{"compound": "polar Pca2₁ ZrO2 containing In on 6.25% of cation sites together with compensating O-site vacancies on 1.56% of O sites", "system": "(001) film at 0% biaxial strain, one quasi-random Zr30In2O63 cell", "method": "r²SCAN+rVV10", "mean Bader net atomic charge on indium [e]": 2.00, "mean Bader net atomic charge on zirconium [e]": 2.69, "mean Bader net atomic charge on oxygen [e]": -1.34}
{"compound": "Ce-alloyed polar Pca2₁ ZrO2 with Ce on 6.25% of cation sites", "system": "(111) film at +1% biaxial strain, one quasi-random Zr30Ce2O64 cell, single domain, axis 1 the long one and 3 along the polarization as counted from fluorite", "method": "r²SCAN", "remark": "not checked against measurements", "piezoelectric coefficient e33 [C/m²]": -1.47, "piezoelectric coefficient e31 [C/m²]": -2.32, "piezoelectric coefficient e32 [C/m²]": -1.97, "piezoelectric coefficient e15 [C/m²]": -0.34, "piezoelectric coefficient e24 [C/m²]": 0.74}